Simulation summary

formula	method	remark	nearest-neighbour distance to Ag at the foot of the step [Å]	Bader charge at the step's foot [e]	absolute Hirshfeld spin magnetic moment at the base of the step [μ_B]
isolated Ni adatom at the A-type step (square microfacet) of Ag(111)	r2SCAN+rVV10	functionals disagree on its spin	2.53	0.13	1.02